Calculated properties

Formula, Symmetry, Case, Method, Remark, Result
tetragonal barium copper antimonide (BaCu2Sb2), P4/nmm, -, PBEsol, -, density of states within about 0.2 eV of the Fermi level 0.349 states/eV per atom
monoclinic Mg2Fe2Ge2N, C2/m, "+1.5% equibiaxial strain in (010), other strain components zero", r2SCAN, -, "density of states within about 0.2 eV of the Fermi level 0.492 states/eV per atom; mean in-plane stress, positive in tension 3.568 GPa"
tetragonal Ti3Ga intermetallic, I4/mmm, -, LDA, -, density of states within about 0.2 eV of the Fermi level 0.955 states/eV per atom; mean Fermi velocity 2.551 10⁵ m/s
tetragonal lanthanum palladium aluminum silicide (La2Pd4Al3Si), P-4m2, (100)-plane biaxial strain: +0.8%, r2SCAN, doubtful, density of states within about 0.2 eV of the Fermi level 0.582 states/eV per atom